Formula  Space group  Functional  Mean atomic volume [A^3/atom]
ordered Ta$_{0.25}$Nb$_{0.75}$B  Pm$\bar{3}$m  r2SCAN meta-GGA  12
Mn2CrCo6Ge3  C2/m  PET-OMat-S (machine-learned potential)  12
CoRu5Ni2Cu6  Amm2  r2SCAN meta-GGA  12
CuIn$_{4}$  P4/nbm  MACE-MPA-0 (machine-learned potential)  24